[r²SCAN] wurtzite AlN with Zn on 6.25% of the cation sites and compensating vacancies on 2.08% of the N sites, stress-free, one quasi-random Al45Zn3N47 cell: piezoelectrically stiffened longitudinal sound velocity along the c axis = 10.57 km/s
[ωB97M-V/SMD//B3LYP-D4 with 12 explicit outer waters] [Cu(C3H6NO3)(H2O)4]⁺(aq), octahedral, doublet, ligand bound by 1 amine N and 1 carboxyl O, protonated at alcohol O; ligand, in any protonation state: L-serinate: net intrinsic atomic orbital charge of the outer-sphere water molecules = 0.28 e
[CCSD(T)//PBE0-D3(BJ)] gas-phase reaction BMe2(iBu) → BHMe2 + Me2C=CH2 (remark: not checked against measurements): reaction enthalpy change, ΔH_rxn (298 K) = 115.7 kJ mol⁻¹
[HSE06-D3//r2SCAN+rVV10] NF2 bound to hydroxylated α-Al2O3(0001), areal density of bridging OH 15.3/nm², molecular adsorption, coverage 0.73 nm⁻² (remark: not checked against measurements): ΔE_ads (negative means binding) = -0.18 eV
[r2SCAN with semicore states] amorphous In-Ga-O with In:Ga = 1:1, O atom (bonded to 2 In and 1 Ga at 1.85 to 2.16 Å), quenched, defect-free, sample ID 4 (remark: such values missed their lab check; a learned potential made the glass): ¹⁷O C_Q = 5.13 MHz
[detailed balance with unit sticking on RPBE//rev-vdW-DF2] WOI2 on Si-terminated tetragonal WSi2(112) (remark: the same calculation in rev-vdW-DF2 missed its lab check on binding energies; the surface itself rearranges; some starts fell apart, so it may be short-lived): log10(kd/s⁻¹) for desorption at 200 °C = -11.9, log10(kd/s⁻¹) for desorption at 300 °C = -6.4, log10(kd/s⁻¹) for desorption at 400 °C = -2.7
[r²SCAN] (111)[1-10] symmetric tilt grain boundary in C11b MoSi2 (remark: not checked against measurements): grain boundary formation energy = 2.078 J/m², area-normalised excess volume = 0.29 angstrom
[scalar-relativistic r2SCAN] isolated Al⁰–Nb⁰ atom pair, spin treatment: unrestricted, state: lowest found: net number of unpaired electrons at 0.5 Å = 2, net number of unpaired electrons at 0.6 Å = 2, net number of unpaired electrons at 0.7 Å = 2, net number of unpaired electrons at 0.8 Å = 2, net number of unpaired electrons at 0.9 Å = 2, net number of unpaired electrons at 1 Å = 2
[HSE] tetragonal (P42/nmc) ZrO2:Cd with Cd at a cation-site fraction of 3.12% and compensating V_O at an O-site fraction of 1.56%, fully relaxed, single Zr31CdO63 SQS (remark: not checked against measurements): computed band gap Eg (counting any defect levels) = 5.2 eV
[RPBE//rev-vdW-DF2] Al(CH3)3F(ads) → Al(CH3)2F(ads) + CH3(ads) on Al3Ta(110) with Al termination (remark: this method puts whole depositions too far uphill): reaction energy at infinite separation of the adsorbed species = -0.36 eV
[HSE06 on r2SCAN geometries] a-InGaZnO4 (cooling rate 270 K/ps), O atom (bonded to 1 In and 2 Ga; 1.80 Å from the defect) at an O vacancy holding one H (charge -1; as H on metal; the missing O was bonded to 2 In and 1 Ga; nearest metals Ga at 1.6 Å, In at 2.1 Å, In at 2.7 Å, Ga at 3.5 Å and Ga at 3.6 Å) (remark: such values missed their lab check; a learned potential made the glass; it may ionize in a larger cell; metals trap two of the electrons, and in HSE06 such forms are almost never as stable as charge +1): ¹⁷O C_Q = -4.80 MHz
[CCSD(T) with measured sublimation enthalpies] reaction RuOF4(g) + 1/2 chd(g) → Ru(s) + 1/3 C6H6(g) + CF2O(g) + 2 HF(g), chd: 1,3-cyclohexadiene: ΔHr at 298 K = -4.82 eV